Calculated properties

hR6-calcium disilicide by r²SCAN => lattice constant a (hexagonal axes) 3.869 Å, lattice constant c (hexagonal axes) 30.322 Å
(111)-oriented bixbyite In2O3 with a bare surface, Cl atom (bonded to 3 In of the surface) of reacted MoO2Cl2 (split into ClMoO2 (on In and O) and Cl (on In)), θ = 0.56 nm⁻² by r2SCAN ΔSCF on r2SCAN+rVV10 geometries (remark: its lab check passed, but had no case like this; other products may be lower) => core-level Cl 2p3/2 binding energy (from the vacuum level of the adsorbate-free surface, calibrated to one measured line) 204.31 eV
beta-silicon nitride [P6_3/m], nitrogen self-interstitial, charge 0, spin 1/2, about Cs symmetry, nucleus: Si with 4 N at 1.70 to 1.71 Å, 2.81 Å from the atom with the most spin by HSE => net spin on the atom (in its Voronoi cell) 0.008 electrons, net s spin on the atom (in its PAW sphere) -0.002 electrons, net p spin on the atom (in its PAW sphere) -0.004 electrons, net d spin on the atom (in its PAW sphere) 0.007 electrons
phosphosilicate glass with one P to eight Si (modelled as Si32P4O74), reaction P-O + HF → P-F + H-O of one molecule with one P-O bond, at one 1.58 Å bond picked for a low transition state, with the attacked P bonded to 4 O, and the leaving O to 1 P and 1 Si at an angle of 137° to the bond by PBE0-D3(BJ) on r2SCAN+rVV10 geometries (remark: the glass is a bond-switching model; the highest of 2 saddles; the H passes by way of another atom; a higher saddle may lie on the way) => computed gap of the cell at Γ (at the transition state) 7.41 eV
chlorine substituting for oxygen in amorphous gallium zinc oxide with Ga:Zn = 1:5, on the site of a host O formerly bound to Zn (1.82 Å), Zn (2.05 Å), Zn (2.12 Å) and Zn (2.18 Å) by r²SCAN (remark: a learned potential made the glass; not checked against measurements; one site in one model) => reaction energy of filling the O vacancy (negative if favourable) (from ½Cl2, charge 0 when empty and +1 when filled, Fermi level at the conduction band minimum) -2.39 eV, reaction energy of filling the O vacancy (negative if favourable) (from ½Cl2, charge +2 when empty and +1 when filled, Fermi level at the conduction band minimum) -2.33 eV
cubic copper [Fm-3m], Ru impurity on the (100) surface, unreconstructed vicinal (9 -1 1) surface, steps along [011], terrace width 11.4 Å, one Ru per 7.6 Å of step length, Ru substituting for a surface-layer Cu atom in the middle of the terrace by r2SCAN+rVV10 on rescaled PBEsol geometries (remark: relaxed with another moment than this method's) => magnetic moment of Ru 1.5 μB
gaseous SeO2F, name: fluorodioxoselenium by ωB97M-V//ωB97X-D3(BJ) (remark: spin-contaminated) => change in the cation's energy on relaxing from the neutral's geometry (the cation is rearranged) -1.32 eV
the aqueous cleavage of the Ti-N bond of Ti(NH2)3-NHTi(NH2)3 (a cluster model of a nitrogen-rich nitride of Ti) by HF2⁻, 3 further explicit waters, etchant at 1 mol/L, a path on which the metal first binds the new group by r2SCAN-D4/SMD//B3LYP-D4 (remark: this method missed its lab check; the metal has fewer neighbors than in many solids, so may react far more easily than its film; the metal may hold too few waters; ωB97M-V's barriers on metals are below measured ones; forms with a further bridge, which can be much lower, were left out) => Gibbs energy barrier at 25 °C (largest rise from the reactants or any minimum reached first, even off the path) 43.6 kJ/mol, log10 of the Eyring rate per bond in s⁻¹ (25 °C, 1 mol/L of etchant) 5.2